Crystal & Space group & System & Method & Electronic DOS in a window of about ±0.4 eV centered on the Fermi energy [states/eV per atom] \\
\hline
B11 TiAg & P4/nmm & W substituting for Ag, 1 in 16 & WC & 0.669 \\
Ba2Pd3AgSb4 & P-4m2 & neutral Ag interstitial, 30-atom cell & HSE06 & 0.349 \\
B1 zirconium nitride & - & Se on the N site ($\mathrm{Se_{N}}$), sublattice concentration 1/27 & PBEsol & 0.333 \\
ScZrTiAl & P4/nmm & neutral antisite Zr on the Al sublattice ($\mathrm{Zr_{Al}}$), 32 atoms/cell & OFR2 & 1.114 \\